DFT results

Q: What does CCSD(T) embedded in RPA+ give for Cu migration by the interstitial mechanism in SiC (4H, charge +1) (remark: The region's orbitals weren't clearly set apart from the rest in both structures, so the two regions may not be alike; this method missed its lab check)?
A: The migration barrier in all three dimensions is 1.85 eV.

Q: What does RPA+ on r2SCAN's orbitals give for Na migration by the interstitial mechanism in BN (zinc-blende, charge +1) (remark: this method missed its lab check)?
A: The migration barrier in all three dimensions is 2.06 eV.

Q: What does r2SCAN give for diffusion of tantalum-site ruthenium via tantalum vacancies in rock-salt tantalum carbide (remark: The lowest form has the vacancy as far from the guest as the definition allows, so they may repel, and be kept together only by the definition)?
A: The energy barrier for three-dimensional migration is 4.72 eV and the highest solute-jump saddle-point energy Esp is 3.19 eV.

Q: What does RPA+ on HSE06's orbitals give for Be(i) diffusion in β-gallium(III) oxide (+2 charge state) (remark: this method missed its lab check)?
A: The barrier height for migration in the [0 1 0] direction is 0.85 eV.

Q: What does RPA+ on r2SCAN's orbitals give for Si(i) diffusion in AlN (aluminum nitride) (+4 charge state) (remark: r2SCAN's barrier changed by +0.40 eV from the smaller supercell to the larger, so it may not be converged in the cell's size; this method missed its lab check)?
A: The ΔEm for migration in the (0 0 1) plane is 3.04 eV.

Q: What does r2SCAN give for Sb migration by the interstitial mechanism in GeO2 (P42/mnm) (rutile, charge +5)?
A: The ΔEm ([0 1 0] direction) is 2.48 eV, the two-dimensional migration barrier ΔEm in the (0 0 1) plane (upper limit) is 2.69 eV and the activation barrier for 3D migration (upper bound) is 3.30 eV.

Task: estimate the RPA+ on r2SCAN's orbitals result for F(i) diffusion in Ge (germanium) (-1 charge state) (remark: not checked against measurements).
Answer: migration barrier in all three dimensions 0.67 eV

Task: estimate the HSE06 result for Br(i) diffusion in bixbyite indium(III) oxide (+1 charge state) (remark: this method missed its lab check).
Answer: migration barrier in all three dimensions 1.20 eV

Task: estimate the HSE06 result for Sn migration by the interstitial mechanism in ZrSiO4 (I41/amd) (zircon-type, charge +4) (remark: In r2SCAN a form with the displaced host atom further from the guest, or the host further rearranged, lies up to 0.6 eV below the lowest compact form).
Answer: ΔEm ([0 0 1] direction) 0.66 eV

Task: estimate the RPA+ on r2SCAN's orbitals result for La migration by the vacancy mechanism in HfO2 (polar orthorhombic, on Hf's site, paired with a vacancy of Hf, charge -5) (remark: The r2SCAN search in 96 sites also met a path whose top is at only about 2.7 eV; this method missed its lab check).
Answer: ΔEm for migration in the (0 1 0) plane 3.28 eV

Q: What does r2SCAN on a learned potential's paths give for Mg(i) diffusion in anti-bixbyite magnesium nitride (ion charge: 2, path: the easiest)?
A: The diffusion energy barrier is 1.50 eV.

Task: estimate the HSE06 on a learned potential's paths result for Cu migration by the vacancy mechanism in La3CuSiSe7 (P63) (charge: 1, path: the easiest).
Answer: diffusion energy barrier 0.46 eV

Task: estimate the r2SCAN result for Al(i) diffusion in zinc-blende boron arsenide (+3 charge state) (remark: this method missed its lab check).
Answer: migration barrier in all three dimensions 2.11 eV

Q: What does CCSD(T) embedded in RPA+ give for N migration by the vacancy mechanism in SnO2 (rutile, on O's site, paired with a vacancy of O, charge +1) (remark: this method missed its lab check)?
A: The barrier height for migration in the [0 0 1] direction is 2.03 eV.

Task: estimate the RPA+ on HSE06's orbitals result for Cr(i) diffusion in CdTe (cadmium telluride) (+1 charge state, unpaired electrons: 5) (remark: The lowest form's or the saddle's largest moves, in the smaller cell and then in HSE06, add up to over 0.8 Å, so HSE06's value is less sure; this method missed its lab check).
Answer: migration barrier in all three dimensions 0.24 eV

Q: What does HSE06 on a learned potential's paths give for copper vacancy (V(Cu)) diffusion in roquesite (copper indium sulfide) (ion charge: 1, path: the easiest)?
A: The diffusion energy barrier is 1.14 eV.

Task: estimate the HSE06 result for F(i) diffusion in Si (silicon) (-1 charge state) (remark: not checked against measurements).
Answer: migration barrier in all three dimensions 0.62 eV

Task: estimate the HSE06 result for Na migration by the interstitial mechanism in SnO (P4/nmm) (tetragonal, charge +1).
Answer: ΔEm for migration in the (0 0 1) plane 0.50 eV

Task: estimate the HSE06 result for Al migration by the interstitial mechanism in ZnTe (zinc-blende, charge +3) (remark: In r2SCAN a form with the displaced host atom further from the guest, or the host further rearranged, lies up to 0.5 eV below the lowest compact form; this method missed its lab check).
Answer: migration barrier in all three dimensions 0.99 eV

Task: estimate the RPA+ on HSE06's orbitals result for C migration by the interstitial mechanism in Si2N2O (orthorhombic, charge 0) (remark: At the highest saddle the closed shell isn't the lowest electronic state; this method missed its lab check).
Answer: migration barrier in all three dimensions 3.64 eV

Task: estimate the r2SCAN result for Ga(i) diffusion in zinc-blende ZnS (+1 charge state) (remark: this method missed its lab check).
Answer: migration barrier in all three dimensions 0.35 eV

Q: What does HSE06 give for diffusion of gallium-site beryllium via gallium vacancies in GaAs (gallium arsenide) (-4 charge state) (remark: The guest and the vacancy have formal charges of one sign, so they may repel, and be kept together only by the definition; this method missed its lab check)?
A: The migration barrier in all three dimensions is 2.11 eV.

Q: What does HSE06 give for Sn(i) diffusion in rhombohedral LAO (neutral) (remark: r2SCAN's barrier changed by -0.60 eV from the smaller supercell to the larger, so it may not be converged in the cell's size)?
A: The energy barrier for three-dimensional migration is 1.81 eV.

Task: estimate the RPA+ on HSE06's orbitals result for Si(i) diffusion in bixbyite yttria (+4 charge state) (remark: this method missed its lab check).
Answer: migration barrier in all three dimensions 3.01 eV

Q: What does HSE06 give for nitrogen vacancy (V(N)) diffusion in GaN (gallium nitride) (+3 charge state) (remark: not checked against measurements)?
A: The migration energy for a single jump over the second-shortest distance (3.18 Å) is 2.58 eV.

Task: estimate the r2SCAN+rVV10 on a learned potential's paths result for Mg(i) diffusion in SrMg2Bi2 (P-3m1, No. 164) (ion charge: 2, path: the easiest).
Answer: diffusion energy barrier 0.75 eV

Q: What does HSE06 give for diffusion of oxygen-site nitrogen via oxygen vacancies in hexagonal lanthana (+1 charge state)?
A: The ΔEm for migration in the (0 0 1) plane is 0.65 eV and the highest solute-jump saddle-point energy Esp is 0.59 eV.

Q: What does r2SCAN give for diffusion of magnesium-site aluminum via magnesium vacancies in MgO (magnesium oxide) (-1 charge state)?
A: The energy barrier for three-dimensional migration is 2.20 eV and the highest solute-jump saddle-point energy Esp is 2.20 eV.

Task: estimate the r2SCAN result for B(i) diffusion in diamond-cubic carbon (-1 charge state, unpaired electrons: 2).
Answer: energy barrier for three-dimensional migration 4.01 eV

Task: estimate the HSE06 result for C migration by the interstitial mechanism in HfSiO4 (I41/amd) (zircon-type, charge +4).
Answer: ΔEm ([0 0 1] direction) 2.06 eV

Q: What does r2SCAN give for Ca(i) diffusion in ZnSe (zinc selenide) (+2 charge state)?
A: The energy barrier for three-dimensional migration is 1.09 eV.

Q: What does RPA+ on r2SCAN's orbitals give for bromine vacancy (V(Br)) diffusion in rock-salt potassium bromide (+1 charge state)?
A: The migration energy for a nearest-neighbour jump of 4.67 Å is 0.73 eV.